Calculated properties

decomposition of adsorbed Al(N(CH3)2)3Cl to adsorbed Al(N(CH3)2)2Cl and adsorbed N(CH3)2 on NiAl(110) terminated by both Al and Ni / RPBE//rev-vdW-DF2 / ETS − EIS, with the adsorbed reactant as initial state: 0.20 eV
baddeleyite-type HfO2, iron at an interstitial site, charge -1, spin 1/2, about C1 symmetry, nucleus: Fe with 4 O at 1.95 to 2.20 Å and 5 Hf at 2.55 to 2.74 Å, part of the defect and with the most spin / r2SCAN on HSE06 geometries / spin density integrated over the atom's Voronoi cell: 1.419 electrons
amorphous Ga-Zn oxide (Ga:Zn = 1:2), metal with a share of the trapped electrons at an O vacancy holding one H (charge -1; with two electrons trapped on metals) / LAK on r2SCAN geometries (remark: such values missed their lab check; a learned potential made the glass; some sites include a lasting rearrangement of the glass; most sites are probably less stable than at charge +1) / magnitude of the ⁷¹Ga quadrupole coupling constant C_Q, averaged over 4 sites where the metal is Ga: 26.6 MHz / ⁷¹Ga nuclear quadrupole coupling constant C_Q (smallest absolute value, 4 sites with Ga in that position): 20.8 MHz / maximum absolute ⁷¹Ga quadrupolar coupling constant C_Q among 4 sites where that atom is Ga: 34.0 MHz / standard deviation (1σ) of the magnitude of the ⁷¹Ga quadrupolar coupling constant C_Q over 4 sites where that atom is Ga: 5.5 MHz
C/Al(111) (fcc Al) at 8.1 C atoms/nm² after random deposition and annealing, mean over 2 configurations, 111 Å² surface unit cell / r2SCAN (remark: not checked against measurements) / k∥-conserving fraction of electron reflection: 0.21 / fraction of electrons undergoing interband reflection: 0.10
a bilayer of WSSe (S-W-Se from the bottom) on MoSSe (Se-Mo-S from the bottom) in AbA BaB stacking, sites lettered from the bottom, anions in capitals, strained to a common lattice / rev-vdW-DF2 (remark: not checked against measurements) / valence-band maximum (VBM) vs. vacuum above the slab: -4.825 eV / conduction band minimum relative to the top vacuum level: -3.844 eV
amorphous indium gallium oxide with an atomic In:Ga ratio of 3:1, Ga atom (neighbours O at 1.83, 1.84 and 1.88 Å; nearest metal In at 3.14 Å; 1.79 Å from the defect) with the most spin in its sphere at an O vacancy (charge +1; the missing O was bonded to 2 In and 1 Ga; nearest metals Ga at 1.8 Å, In at 2.1 Å, In at 2.7 Å, In at 2.9 Å and In at 3.7 Å) / LAK on r2SCAN geometries (remark: not checked against measurements; a learned potential made the glass; the isotropic part lacks core polarization; this form is never the stable one in HSE06) / isotropic ⁶⁹Ga hyperfine interaction A_iso: 1836 MHz / smallest-magnitude principal value of the ⁶⁹Ga hyperfine tensor: 1763 MHz / intermediate-magnitude principal value of the ⁶⁹Ga hyperfine tensor: 1765 MHz / largest-magnitude principal value of the ⁶⁹Ga hyperfine tensor: 1979 MHz
pristine C54 TiSi2(001), surface Ti atom (bonded to 8 Si, and to Cl of the adsorbate; 0.1 Å above the adsorbate-free surface's top heavy atom; one of 2 alike) beside intact adsorbed ZrCl4, surface concentration Γ = 0.64 nm⁻² / r2SCAN ΔSCF on r2SCAN+rVV10 geometries (remark: its lab check passed, but had no case like this; the thin slab distorts; the surface is metastable, as it has a lower form; partly dissociated, with a bond stretched by over 18%; its calibration, in a metal, may not carry over) / Ti 2p3/2 core-level binding energy relative to EF (calibrated against one experimental peak): 454.11 eV
single gas-phase pair of neutral Si and Rh atoms, ΔE = E_pair − ΣE_atom, lowest electronic state identified / scalar-relativistic ωB97M-V (remark: not checked against measurements) / two-body interaction energy at 1.8 Å separation: -3.119 eV / two-body interaction energy at 2 Å separation: -3.905 eV
TiO2 (rutile), (100) film strained 25% of the way to the lattice of WO2, space group C2, the ideal rutile cell's axes / PBEsol (remark: the same calculation in r2SCAN+rVV10 missed its lab check; its symmetry isn't settled; r2SCAN+rVV10 missed a lab check of how strain shifts anatase's soft mode; undoped rutile TiO2 comes out much too soft) / soft-mode frequency (E ∥ a): 120 cm⁻¹ / frequency of the b-polarised soft phonon: 98 cm⁻¹ / soft phonon frequency for polarization along c: 105 cm⁻¹ / fractional soft-mode contribution to ε_ion along a: 0.92 / soft-mode fraction of the ionic dielectric constant along b: 0.21 / soft-mode fraction of the ionic dielectric constant along c: 1
Si2N2O [Cmc21, no. 36], vacancy-hydrogen pair (V_{N}–H_{i}), charge +1, spin 1/2, about C1 symmetry, nucleus: N with 3 Si at 1.70 to 1.73 Å, 3.17 Å from the atom with the most spin / DD-PBE0 on HSE06 geometries (remark: this charge is never the stable one) / isotropic ¹⁴N hfcc: 17.6 MHz / nitrogen-14 anisotropic hyperfine parameter (A∥ − a)/2: 2.79 MHz / ¹⁴N quadrupole coupling constant e²qQ/h: -2.25 MHz / spin density integrated over the atom's Voronoi cell: 0.055 electrons
bare (0001)-oriented Ru, band of the rock of CH3 bonded to Ru and Si (mixed with the rock of CH3 bonded to Si; the 3rd highest in wavenumber of 3 such; 3 modes per cell) at the reacting site before the step Cl* + SiMe3* → SiMe3Cl (earlier: SiMe3Cl dissociates at its bond to Cl), slab model with a cell area of 1.0 nm² / PBEsol (remark: not checked against measurements) / out-of-plane IR intensity per cell: 1.7 km/mol
gas-phase reaction SiF4 + H2S → SiF3(SH) + HF / PBE0-D3(BJ) (remark: not checked against measurements) / ΔH_rxn at 298 K: 79.9 kJ mol⁻¹ / reaction entropy at 298 K and 1 bar: 15 J/(mol K)
elementary step CH2CHO* + O* → CHCHO* + OH* on Mo(321) / RPBE//rev-vdW-DF2 / transition-state energy relative to the separately adsorbed reactants: 1.43 eV
gaseous Rh(EtCp)(C2H4)⁻, doublet, anion of: (ethylcyclopentadienyl)(ethylene)rhodium / ωB97X-D3(BJ) / Hirshfeld partial charge on rhodium: 0.17 e / Hirshfeld charge of the ethylcyclopentadienyl group: -0.65 e / q_Hirshfeld(C2H4): -0.52 e / Hirshfeld ρs(Rh): 0.81 / Hirshfeld spin population on the ethylcyclopentadienyl ligand: 0.15 / Hirshfeld spin population on the ethylene ligand: 0.03
hexagonal La2O3 [P-3m1], vacancy of O next to a vacancy of O, charge -2, spin 1, on the O site with 6 La at a mean 2.73 Å and the O site with 4 La at a mean 2.39 Å, about Cs symmetry, nucleus: La with 6 O at 2.34 to 2.73 Å, 6.73 Å from the atom with the most spin, mean of 2 alike / r2SCAN on HSE06 geometries (remark: hardly checked against measurements for such a metal; the orbital term is left out, and may be large; the isotropic part lacks core polarization) / A_iso(¹³⁹La): 9.63 MHz / lanthanum-139 axial hyperfine parameter b (with A∥ = a + 2b): 0.73 MHz
an O vacancy with added F near the interface of amorphous HfO2 on amorphous InGaZnO4, 1.1 Å into the amorphous HfO2 from interface 1 / HSE06 (remark: one site in one model; a nearby site is lower; a lower state of another sort isn't counted; a lower structure may be missing; includes a wider rearrangement of the stack; not checked against measurements) / binding energy relative to interstitial F 5.5 Å into amorphous HfO2, bound positive, Fermi level at the amorphous InGaZnO4 valence band edge: -0.63 eV / energy to release F to an interstitial site 5.5 Å into amorphous HfO2, Fermi level at mid-gap of amorphous InGaZnO4: 1.99 eV / Eb (positive if bound) vs. interstitial F 5.5 Å into amorphous HfO2, EF at the conduction band minimum of amorphous InGaZnO4: 3.09 eV